First-principles data

At the r2SCAN level, monoclinic ScBaNaSi₂O₇ (P2₁/m) (remark: has imaginary modes) shows a softest phonon mode frequency (negative if unstable) of -32 1/cm, a phonon cut-off frequency ν_max of 1103 1/cm and a highest LO phonon frequency at Γ of 1103 1/cm.

According to r2SCAN, CaAg2TiS4 (I-42m) has a piezoelectric stress coefficient e33 maximized over crystal orientation of 0.43 C/m2, a piezoelectric coefficient d33 maximized over crystal orientation of 28.0 pC/N, a magnitude of dh of 0.0 pC/N, a maximum longitudinal g coefficient of 239 mV m/N, a highest thickness coupling coefficient k_t² of 2.9 % and a k²_max (thickness-shear mode) of 20.7 %.